Simulation summary

At the WC level, AlGaP2O8 [C2] (remark: doubtful: it includes the strain energy of another functional's geometry) shows an enthalpy of mixing ΔH_mix from the C2221 end members GaPO4 and AlPO4 of 0.551 meV atom⁻¹.